First-principles data

formula  symmetry  theory  result
Ga2BiSbO8  #65  PBEsol  shear modulus (Hill average) 85.92 GPa; Young's modulus (Hill average) 222.4 GPa; Poisson's ratio (Hill average) 0.294; longitudinal speed of sound in a polycrystal 6.356 km/s; transverse speed of sound in a polycrystal 3.431 km/s; elastic Debye temperature 507.5 K
MgCuP  #129  PBEsol  shear modulus (Hill average) 47.62 GPa; Young's modulus (Hill average) 123.4 GPa; elastic constant C11 182.5 GPa; elastic constant C12 33.70 GPa; elastic constant C13 75.93 GPa; elastic constant C33 174.2 GPa
InSe3  #1  HSE06+D3(BJ)  shear modulus (Hill average) 11.33 GPa; Young's modulus (Hill average) 29.35 GPa; Poisson's ratio (Hill average) 0.295
Rh2CuAl4  #123  PET-MAD-S 1.6 (machine-learned potential)  shear modulus (Hill average) 50.33 GPa; Young's modulus (Hill average) 134.7 GPa; elastic constant C11 224.8 GPa; elastic constant C12 69.44 GPa; elastic constant C13 118.8 GPa; elastic constant C33 183.6 GPa